Computed values

Formula; Space group; Theory; Bulk modulus [GPa]
S3Sc5Se3Y; Cm, no. 8; PET-OMat-S (machine-learned potential); 87
HfZrIn; P63/mmc; PET-OMAD-S (machine-learned potential); 103